Simulation summary

1. a-TiO2 (4.1 OH nm⁻²) holding the O-Ru(C5H5)* left by the reaction of bis(cyclopentadienyl)ruthenium with O-H*, which releases cyclopentadiene, reaction Ru(C5H5)* + H2 → RuH* + CpH, 1.46 nm² surface unit cell: r2SCAN+rVV10 (remark: one patch of a glass that a learned potential made; the reference surface relaxed to a lower form) minimum possible magnitude of the transition state's imaginary frequency 156 cm⁻¹